DFT results

Crystal; Space group; Case; Functional; Single-shot GW effective mass of holes in the lightest direction [m_0]; G₀W₀ quasiparticle hole mass in the direction of largest mass [m_0]; Assured DOS mass m_d* for holes from G₀W₀ [m_0]; G0W0 Fermi surface complexity factor for holes; Assured hole complexity factor (G0W0)
gallium aluminum antimonide Ga3AlSb4; P-43m; start: HSE06, carriers: holes; G₀W₀@HSE06; 0.31; 0.31; 0.50; 2.0; 2.0
AlAsO3; Pnma; start: r²SCAN, carriers: holes; G₀W₀@r²SCAN; 1.53; 4.78; 5.25; 3.2; 3.2
lithium beryllium phosphide LiBeP; P4/nmm; start: r²SCAN, carriers: holes; G₀W₀@r²SCAN; 0.31; 0.97; 1.41; 8.2; 6.5
zirconium tin oxide Zr3SnO8; P2; start: r²SCAN, carriers: holes; G₀W₀@r²SCAN; 1.91; 6.03; 4.64; 2.5; 2.1